[r2SCAN] Hg2GeSiP4 [I-4]: Hg root mean square displacement (1D RMSD) at 298 K = 0.127 angstrom, Ge root mean square displacement (1D RMSD) at 298 K = 0.085 angstrom, Si root mean square displacement (1D RMSD) at 298 K = 0.084 angstrom, P root mean square displacement (1D RMSD) at 298 K = 0.091 angstrom